Calculated properties

Compound & Space group & Case & Functional & Calculated widest DOS gap near the Fermi level EF [eV] & Calculated ε(lowest unoccupied) − ε(highest occupied) [eV] \\
\hline
ZrSn3S4Se4 & C2/m & Te substituting for S (next to 2 Sn and 1 Zr), 1 in 8 & HSEsol & 0.467 & 0.467 \\